First-principles data

RbYZnSe3 in No. 63 by r2SCAN+rVV10 -> minimum Zn–Se interatomic distance 2.42 Å, minimum Y–Se interatomic distance 2.86 Å, minimum Rb–Se interatomic distance 3.44 Å
Pt2NiSn in No. 123 by r²SCAN -> real part of the dielectric function at 633 nm -4.5, imaginary dielectric function ε2(633 nm) 44